First-principles data

## monoclinic ZrO$_2$, $\mathrm{N_{O}}$-$\mathrm{C_{O}}$, charge +3, on the O site with 3 Zr at 2.05 to 2.16 Å, atom: C with 1 N at 1.18 Å and 2 Zr at 2.45 to 2.49 Å, part of the defect
HSE06 ΔSCF on r2SCAN geometries results
remark: such values missed their lab check
core-level C 1s binding-energy shift (relative to interstitial C at charge +4): -5.06 eV

## bare W(110), C atom (bonded to 3 H and C; one of 2 alike) of intact adsorbed SiMe3(NEt2), coverage 0.88 per nm²
RPBE ΔSCF on r2SCAN+rVV10 geometries results
remark: not checked against measurements; the hole is probably overscreened in this small cell; a charge-transfer final state, so the main line may lie higher
core-level C 1s binding-energy shift (relative to C bonded to 3 H and C in gaseous SiMe3(NEt2), after adding the adsorbate-free surface's work function): -0.03 eV

## clean AlN(10$\bar{1}$0) slab, C atom (bonded to 3 H and N; one of 6 alike) of adsorbed HfCp(NMe2)3 (with a ligand detached from its metal), coverage 0.59 per nm²
PBEsol ΔSCF on r2SCAN+rVV10 geometries results
remark: not checked against measurements; partly dissociated, with a bond stretched by over 18%; at best metastable, as a reacted form is lower
core-level C 1s binding-energy shift (relative to C bonded to 3 H and N in gaseous HfCp(NMe2)3): 0.06 eV

## α-cristobalite SiO2(101) with 4.9 single silanols per nm², C atom (in a molecule with no bond to the surface; bonded to 3 H and C; one of 3 alike) of intact adsorbed tBuNH2, coverage 0.61 per nm²
PBEsol ΔSCF on r2SCAN+rVV10 geometries results
remark: not checked against measurements
core-level C 1s binding-energy shift (relative to C bonded to 3 H and C in gaseous tBuNH2): 0.03 eV

## bare monoclinic HfO2(-111), C atom (bonded to 2 C and F; one of 2 alike) of intact adsorbed hexafluorobutadiene, coverage 0.76 per nm²
r2SCAN ΔSCF on r2SCAN+rVV10 geometries results
remark: not checked against measurements; at best metastable, as a reacted form is lower
core-level C 1s binding-energy shift (relative to C bonded to 2 C and F in gaseous C4F6): -1.87 eV
initial-state part of the C 1s shift (relative to C bonded to 2 C and F in gaseous C4F6): -0.29 eV
final-state (screening) part of the C 1s shift (relative to C bonded to 2 C and F in gaseous C4F6): -1.58 eV

## clean Ge(100)-p(2×2) with buckled dimers, C atom (bonded to 3 H and N; one of 2 alike) of intact adsorbed HNMe2, coverage 0.78 per nm²
r2SCAN ΔSCF on r2SCAN+rVV10 geometries results
remark: not checked against measurements
core-level C 1s binding-energy shift (relative to C bonded to 3 H and N in gaseous HNMe2): -0.28 eV
initial-state part of the C 1s shift (relative to C bonded to 3 H and N in gaseous HNMe2): 1.83 eV
final-state (screening) part of the C 1s shift (relative to C bonded to 3 H and N in gaseous HNMe2): -2.11 eV

## bare Ru(0001), C atom (bonded to H and 2 C, and to 2 Ru of the surface) of intact adsorbed Mo(C6H6)2, coverage 0.99 per nm²
RPBE ΔSCF on r2SCAN+rVV10 geometries results
remark: not checked against measurements; partly dissociated, with a bond stretched by over 18%; at best metastable, as a reacted form is lower
core-level C 1s binding-energy shift (relative to C bonded to H, 2 C and Mo in gaseous Mo(C6H6)2, after adding the adsorbate-free surface's work function): -0.35 eV

## Mo(110), with half a layer of O in threefold hollows (2×1), C atom (in C6H16NSi; bonded to 3 H and C; one of 4 alike) of reacted SiH3(NiPr2) (split into C6H16NSi (on O) and H (on Mo)), coverage 0.89 per nm²
r2SCAN ΔSCF on r2SCAN+rVV10 geometries results
remark: not checked against measurements; other products may be lower; the hole is probably overscreened in this small cell
core-level C 1s binding-energy shift (relative to C bonded to 3 H and C in gaseous SiH3(NiPr2), after adding the adsorbate-free surface's work function): 0.13 eV

## hydroxylated wurtzite ZnO(10-10), with 3.0 terminal OH, 3.0 bridging OH and 3.0 H2O per nm², C atom (in C2H5S; bonded to 2 H, C and S) of reacted EtSH (split into C2H5S (on Zn) and H2O (with OH from the slab, with no bond to the surface)), coverage 0.75 per nm²
PBEsol ΔSCF on r2SCAN+rVV10 geometries results
remark: not checked against measurements; other products may be lower
core-level C 1s binding-energy shift (relative to C bonded to 2 H, C and S in gaseous EtSH): -1.91 eV

## bare Ta(110) slab, C atom (in C14H17Ru; bonded to H, 2 C and Ru, and to Ta of the surface) of reacted Ru(EtCp)2 (split into C14H17Ru (on Ta) and H (on Ta)), coverage 0.81 per nm²
RPBE ΔSCF on r2SCAN+rVV10 geometries results
remark: not checked against measurements; other products may be lower
core-level C 1s binding-energy shift (relative to C bonded to H, 2 C and Ru in gaseous Ru(EtCp)2, the lower in binding energy of 2 such, after adding the adsorbate-free surface's work function): -0.33 eV

## hydroxylated α-Al$_2$O$_3$(0001) slab carrying 15.3 bridging OH groups per square nanometer of surface, C atom (bonded to H and 2 C; one of 3 alike) of intact adsorbed In(acac)3, coverage 0.73 per nm²
HSE06 ΔSCF on r2SCAN+rVV10 geometries results
remark: not checked against measurements
core-level C 1s binding-energy shift (relative to C bonded to H and 2 C in gaseous In(acac)3): -0.77 eV

## CuAu-I ordered InGaAs$_2$, $\mathrm{Sn_{In}}$-$\mathrm{C_{As}}$, In and Ga in alternate (001) planes (the real alloy is mostly random), charge 0, atom: C with 2 Ga at 2.07 Å, 1 Sn at 2.21 Å and 1 In at 2.29 Å, part of the defect
HSE06 ΔSCF on r2SCAN geometries results
remark: such values missed their lab check; one k-point can split like atoms by about 0.3 eV
core-level C 1s binding-energy shift (relative to C on As's site at charge -1): 0.63 eV

## amorphous Si3N4 with 4.3 NH2 and 4.3 NH per nm², C atom (in a molecule with no bond to the surface; bonded to 3 H and N; one of 2 alike) of intact adsorbed SiMe3(NMe2), coverage 0.86 per nm²
HSE06 ΔSCF on r2SCAN+rVV10 geometries results
remark: not checked against measurements; one small patch, and a learned potential made the glass; the surface is metastable, as it has a lower form
core-level C 1s binding-energy shift (relative to C bonded to 3 H and N in gaseous SiMe3(NMe2)): -0.93 eV

## bare Al(111) slab, C atom (bonded to 3 H and N; one of 6 alike) of intact adsorbed HfCp(NMe2)3, coverage 0.91 per nm²
RPBE ΔSCF on r2SCAN+rVV10 geometries results
remark: not checked against measurements; the hole is probably overscreened in this small cell; a charge-transfer final state, so the main line may lie higher
core-level C 1s binding-energy shift (relative to C bonded to 3 H and N in gaseous HfCp(NMe2)3, after adding the adsorbate-free surface's work function): 0.27 eV

## OH-covered β-Ga$_2$O$_3$(010) (terminal hydroxyl density 5.8 nm⁻², bridging hydroxyl density 5.8 nm⁻²), C atom (in C11H25HfN3; bonded to 3 H and N; C-N 1.47 Å) of reacted HfCp(NMe2)3 (turned into C11H25HfN3 (with H2 from the slab, on O)), coverage 0.73 per nm²
PBEsol ΔSCF on r2SCAN+rVV10 geometries results
remark: not checked against measurements; other products may be lower
core-level C 1s binding-energy shift (relative to C bonded to 3 H and N in gaseous HfCp(NMe2)3): 0.87 eV

## bare Ir(111) slab, C atom (bonded to 2 H and 2 C; one of 2 alike) of intact adsorbed (1,3-cyclohexadiene)(methylcyclopentadienyl)iridium, coverage 0.98 per nm²
r2SCAN ΔSCF on r2SCAN+rVV10 geometries results
remark: not checked against measurements; partly dissociated, with a bond stretched by over 18%; the hole is probably overscreened in this small cell; a charge-transfer final state, so the main line may lie higher
core-level C 1s binding-energy shift (relative to C bonded to 2 H and 2 C in gaseous Ir(MeCp)(chd), after adding the adsorbate-free surface's work function): 0.57 eV